Simulation summary

DFT-HSE06 run on BaCdAsF (P4/nmm, tetragonal) (remark: or more) finished: HSE06 hole effective mass along the heaviest direction = 50 m_0
r2SCAN+DMFT at 600 K with a fixed double counting, paramagnetic run on NbMnP (Pnma, orthorhombic), double counting: fixed, kelvin: 600 finished: computed paramagnetic-phase band gap from dynamical mean-field theory = 0.0 eV, largest DMFT instantaneous on-site magnetic moment (z component) = 2.21 μB
DFT-r2SCAN run on Cu24Al7Si (Imm2, orthorhombic) finished: mean atomic volume = 12.0 Å³/atom
the study of doping limits (r2SCAN, against HSE06's band edges) run on Sr4SnN4 (P-1, triclinic) finished: n-type dopability limit below the conduction-band minimum (CBM) = -0.57 eV, p-type doping limit above the VBM = 1.06 eV